With transition-state theory on optB88-vdW//r²SCAN+rVV10, we obtain for the reaction N-H* + Ru(EtCp)(dmpd) → N-Ru(dmpd)* + EtCpH (Ru(EtCp)(dmpd) = (2,4-dimethylpentadienyl)(ethylcyclopentadienyl)ruthenium) at a full inhibitor layer of acetylacetone (enol) (bound by Hacac + NH2* → C5H7O2* + NH3; 3.4 per nm²) on a-Si3N4 surface bearing 4.3 NH2 groups and 4.3 NH groups per nm² (in-plane cell area 1.16 nm², pressure of the gas 10 Pa) (remark: not checked against measurements; from a constrained structure, not a true saddle; its edge-sharing tetrahedra may be unusually reactive; one patch of a glass that a learned potential made; the final products' energy is unknown; the slab has a lower form; with estimated vibrations) a log₁₀ of the net reaction rate per surface site (s⁻¹) at 150 °C, side reactions ignored of -102.6, a log₁₀ of the net reaction rate per surface site (s⁻¹) at 250 °C, side reactions ignored of -83.5 and a log₁₀ of the net reaction rate per surface site (s⁻¹) at 350 °C, side reactions ignored of -70.5.
Calculations on the reaction Ru(tmm)(CO)3 → C7H5O3Ru* + H* (by C-H scission; Ru(tmm)(CO)3 = tricarbonyl(trimethylenemethane)ruthenium) at a full inhibitor layer of trimethylamine (bound by NMe3 → C3H8N* + ½ H2; 3.2 per nm²), less one molecule per cell, on bare Ru(0001) surface (in-plane cell area 1.57 nm², pressure of the gas 10 Pa) with transition-state theory on optB88-vdW//r²SCAN+rVV10 (remark: not checked against measurements; from a constrained structure, not a true saddle; other bonds change too; the rate leaves out the wait in a deeper state, so may be far too fast; the top may be a constrained point on the way into the layer; with estimated vibrations) yield a log₁₀ of the net reaction rate per surface site (s⁻¹) at 150 °C, side reactions ignored of 4.2, a log₁₀ of the net reaction rate per surface site (s⁻¹) at 250 °C, side reactions ignored of 4.0 and a log₁₀ of the net reaction rate per surface site (s⁻¹) at 350 °C, side reactions ignored of 3.5.
With transition-state theory on optB88-vdW//r²SCAN+rVV10, we obtain for the reaction Zr(NMe2)4 → C8H23N4Zr* + H* (by C-H scission; Zr(NMe2)4 = tetrakis(dimethylamido)zirconium) on bare Mo(110) surface (in-plane cell area 1.12 nm², pressure of the gas 10 Pa) (remark: r2SCAN+rVV10 missed its lab check on sticking probabilities; crowded by its periodic images; with estimated vibrations) a log₁₀ of the net reaction rate per surface site (s⁻¹) at 150 °C, side reactions ignored of 4.2, a log₁₀ of the net reaction rate per surface site (s⁻¹) at 250 °C, side reactions ignored of 4.1, a log₁₀ of the net reaction rate per surface site (s⁻¹) at 350 °C, side reactions ignored of 4.1 and a log₁₀ of the net reaction rate per surface site (s⁻¹) at 450 °C, side reactions ignored of 4.1.
With transition-state theory on HSE06-D3(BJ)//r²SCAN+rVV10, we obtain for the reaction RuCpEt(CO)2 → Ru(C5H5)Et(CO)* + CO (RuCpEt(CO)2 = dicarbonyl(cyclopentadienyl)(ethyl)ruthenium) at a full inhibitor layer of (dimethylamino)trimethylsilane (bound by SiMe3(NMe2) + H* → SiC3H9* + C2H7N; 2.8 per nm²), less one molecule per cell, on a-SiO2 slab with 4.1 surface OH per nm² (in-plane cell area 1.45 nm², pressure of the gas 10 Pa) (remark: not checked against measurements; one patch of a glass that a learned potential made; the slab has a lower form; with estimated vibrations) a log₁₀ of the net reaction rate per surface site (s⁻¹) at 150 °C, side reactions ignored of -21.6, a log₁₀ of the net reaction rate per surface site (s⁻¹) at 250 °C, side reactions ignored of -17.7 and a log₁₀ of the net reaction rate per surface site (s⁻¹) at 350 °C, side reactions ignored of -15.0.
With transition-state theory on optB88-vdW//r²SCAN+rVV10, we obtain for the reaction MoCl5 → MoCl4* + Cl* at a full inhibitor layer of hexafluoroacetylacetone (enol) (bound by Hhfac → C5HO2F6* + ½ H2; 2.8 per nm²) on bare (100) face of TiN (in-plane cell area 1.78 nm², pressure of the gas 10 Pa) (remark: not checked against measurements; a product has no bond to the surface, and might desorb; an unconfirmed saddle; other bonds change too; the adsorbed precursor is ionized, so this holds only at about one per cell; the product can fall back, so it assumes a further step that takes 1 s; with estimated vibrations) a log₁₀ of the net reaction rate per surface site (s⁻¹) at 250 °C, side reactions ignored of -7.6, a log₁₀ of the net reaction rate per surface site (s⁻¹) at 400 °C, side reactions ignored of -8.5 and a log₁₀ of the net reaction rate per surface site (s⁻¹) at 550 °C, side reactions ignored of -9.6.
Calculations on the reaction [C8H20NSi]* + HfCp(NMe2)3 → NMe2* + [C8H20NSi]Hf(C5H5)(NMe2)2* (HfCp(NMe2)3 = (cyclopentadienyl)tris(dimethylamido)hafnium) at a full inhibitor layer of butyl(dimethylamino)dimethylsilane (bound by SiMe2(nBu)(NMe2) → SiC8H20N* + ½ H2; 1.3 per nm²), less one molecule per cell, on bare Cu(111) surface (in-plane cell area 1.48 nm², pressure of the gas 10 Pa) with transition-state theory on optB88-vdW//r²SCAN+rVV10 (remark: not checked against measurements; from a constrained structure, not a true saddle; the final products' energy is unknown; with estimated vibrations) yield a log₁₀ of the net reaction rate per surface site (s⁻¹) at 150 °C, side reactions ignored of -19.9, a log₁₀ of the net reaction rate per surface site (s⁻¹) at 250 °C, side reactions ignored of -16.2 and a log₁₀ of the net reaction rate per surface site (s⁻¹) at 350 °C, side reactions ignored of -14.0.
Calculations on the reaction O-H* + MoCl5 → O-MoCl4* + HCl at a full inhibitor layer of pivalic acid (bound by tBuCOOH + OH* → C5H9O2* + H2O; 3.6 per nm²), less one molecule per cell, on a-Al2O3 slab with 7.2 surface OH per nm² (in-plane cell area 1.11 nm², pressure of the gas 10 Pa) with transition-state theory on optB88-vdW//r²SCAN+rVV10 (remark: not checked against measurements; from a constrained structure, not a true saddle; one patch of a glass that a learned potential made; the slab has a lower form; the true top may be higher; with estimated vibrations) yield a log₁₀ of the net reaction rate per surface site (s⁻¹) at 250 °C, side reactions ignored of -4.1, a log₁₀ of the net reaction rate per surface site (s⁻¹) at 400 °C, side reactions ignored of -3.8 and a log₁₀ of the net reaction rate per surface site (s⁻¹) at 550 °C, side reactions ignored of -3.5.
With transition-state theory on rev-vdW-DF2//r²SCAN+rVV10, we obtain for the reaction OH* + BuPO3H2 → O2P(OH)Bu* + H2O (BuPO3H2 = butylphosphonic acid) on Cu2O(100) with 5.6 bridging OH per nm² (a model of copper's native oxide) (1.43 nm² cell, gas at 10 Pa) (remark: this method missed its lab check on sticking probabilities) a log₁₀ of the net reaction rate per surface site (s⁻¹) at 150 °C, side reactions ignored of 4.3, a log₁₀ of the net reaction rate per surface site (s⁻¹) at 250 °C, side reactions ignored of 4.2, a log₁₀ of the net reaction rate per surface site (s⁻¹) at 350 °C, side reactions ignored of 3.7 and a log₁₀ of the net reaction rate per surface site (s⁻¹) at 450 °C, side reactions ignored of 2.9.
With transition-state theory on r²SCAN+rVV10, we obtain for the reaction Mo(NtBu)2(NMe2)2 → Mo(NtBu)2(NMe2)* + NMe2* (Mo(NtBu)2(NMe2)2 = bis(tert-butylimido)bis(dimethylamido)molybdenum) on bare W(110) surface (in-plane cell area 1.48 nm², pressure of the gas 10 Pa) (remark: this method missed its lab check on sticking probabilities; a higher saddle may lie on the way; the saddle may be that of another motion) a log₁₀ of the net reaction rate per surface site (s⁻¹) at 150 °C, side reactions ignored of 4.2, a log₁₀ of the net reaction rate per surface site (s⁻¹) at 250 °C, side reactions ignored of 4.1, a log₁₀ of the net reaction rate per surface site (s⁻¹) at 350 °C, side reactions ignored of 4.0 and a log₁₀ of the net reaction rate per surface site (s⁻¹) at 450 °C, side reactions ignored of 4.0.
With transition-state theory on r²SCAN+rVV10, we obtain for the reaction C4H10O3P* + H2 → BuPO3H2 + H* at a full inhibitor layer of butylphosphonic acid (bound by BuPO3H2 + OH* → PC4H10O3* + H2O; 3.4 per nm²) on amorphous TiO2 with 4.1 OH per nm² (1.46 nm² cell, gas at 10 Pa) (remark: this method missed its lab check on layers' densities and losses; a lower path may exist; no saddle was found; one patch of a glass that a learned potential made; the loss may only thin the layer) a log₁₀ of the net reaction rate per surface site (s⁻¹) at 150 °C, side reactions ignored of -30.7, a log₁₀ of the net reaction rate per surface site (s⁻¹) at 250 °C, side reactions ignored of -22.8, a log₁₀ of the net reaction rate per surface site (s⁻¹) at 350 °C, side reactions ignored of -17.5 and a log₁₀ of the net reaction rate per surface site (s⁻¹) at 450 °C, side reactions ignored of -13.7.
With transition-state theory on HSE06-D3(BJ)//r²SCAN+rVV10, we obtain for the reaction O-H* + Hf(MeCp)2Me2 → O-Hf(MeCp)Me2* + MeCpH (Hf(MeCp)2Me2 = dimethylbis(methylcyclopentadienyl)hafnium) at a full inhibitor layer of bis(dimethylamino)dimethylsilane (bound by SiMe2(NMe2)2 + H* → SiC4H12N* + C2H7N; 1.7 per nm²), less one molecule per cell, on amorphous HfO2 with 6.7 OH per nm² (1.19 nm² cell, gas at 10 Pa) (remark: not checked against measurements; a surface atom is drawn up, over an unknown barrier; an unconfirmed saddle; one patch of a glass that a learned potential made; with estimated vibrations) a log₁₀ of the net reaction rate per surface site (s⁻¹) at 150 °C, side reactions ignored of -17.8, a log₁₀ of the net reaction rate per surface site (s⁻¹) at 250 °C, side reactions ignored of -12.4 and a log₁₀ of the net reaction rate per surface site (s⁻¹) at 350 °C, side reactions ignored of -10.5.
With transition-state theory on rev-vdW-DF2//r²SCAN+rVV10, we obtain for the reaction H2 → H* + H* (opening one of the surface's Si-Si bonds) on silicon (100) surface, 2×1 dimer reconstruction, with one hydrogen atom on each dimer atom (in-plane cell area 1.18 nm², pressure of the gas 10 Pa) (remark: r2SCAN+rVV10 missed its lab check on barriers) a log₁₀ of the net reaction rate per surface site (s⁻¹) at 150 °C, side reactions ignored of -25.8, a log₁₀ of the net reaction rate per surface site (s⁻¹) at 250 °C, side reactions ignored of -20.3, a log₁₀ of the net reaction rate per surface site (s⁻¹) at 350 °C, side reactions ignored of -16.5 and a log₁₀ of the net reaction rate per surface site (s⁻¹) at 450 °C, side reactions ignored of -13.8.
With transition-state theory on HSE06-D3(BJ)//r²SCAN+rVV10, we obtain for the reaction Mo(CO)5* + H2 → Mo(CO)4(H2)* + CO on amorphous MoO3 with 4.1 OH per nm² (a model of molybdenum's native oxide), carrying the product of Mo(CO)6 → Mo(CO)5* + CO (1.46 nm² cell, gas at 10 Pa) (remark: not checked against measurements; from a constrained structure, not a true saddle; its electronic state is in doubt; one patch of a glass that a learned potential made; the precursor's own reaction is doubtful; with estimated vibrations) a log₁₀ of the net reaction rate per surface site (s⁻¹) at 150 °C, side reactions ignored of -11.7, a log₁₀ of the net reaction rate per surface site (s⁻¹) at 250 °C, side reactions ignored of -8.7, a log₁₀ of the net reaction rate per surface site (s⁻¹) at 350 °C, side reactions ignored of -6.7 and a log₁₀ of the net reaction rate per surface site (s⁻¹) at 450 °C, side reactions ignored of -5.2.
With transition-state theory on optB88-vdW//r²SCAN+rVV10, we obtain for the reaction HfCp2Cl2 → Hf(C5H5)2Cl* + Cl* (HfCp2Cl2 = dichlorobis(cyclopentadienyl)hafnium) on amorphous WO3 with 4.1 × 10¹⁴ OH/cm² (model of W native oxide) (in-plane cell area 1.46 nm², pressure of the gas 10 Pa) (remark: r2SCAN+rVV10 missed its lab check on sticking probabilities; a lower path may exist; one patch of a glass that a learned potential made; the product can fall back, so it assumes a further step that takes 1 s; with estimated vibrations) a log₁₀ of the net reaction rate per surface site (s⁻¹) at 150 °C, side reactions ignored of -1.3, a log₁₀ of the net reaction rate per surface site (s⁻¹) at 250 °C, side reactions ignored of -4.0, a log₁₀ of the net reaction rate per surface site (s⁻¹) at 350 °C, side reactions ignored of -5.8 and a log₁₀ of the net reaction rate per surface site (s⁻¹) at 450 °C, side reactions ignored of -7.1.